## Sr2PdTiO6 [C2/m]
GGA-PBEsol results
net magnetic moment: 0.00 μB/atom

## AgScS2 [R-3m]
r²SCAN results
net magnetic moment: 0.00 μB/atom

## BaGaH5 [F-43m]
r²SCAN results
net magnetic moment: 0.00 μB/atom

## BLaPt2 [#180]
r²SCAN+rVV10 results
net magnetic moment: 0.00 μB/atom